DFT results

CdSr2O3 (C2/c) by HSE06 hybrid DFT => calculated Eg 3.18 eV
Ni₂MnAs (P4/mmm, tetragonal) by MS-B86bl => calculated Eg 0.00 eV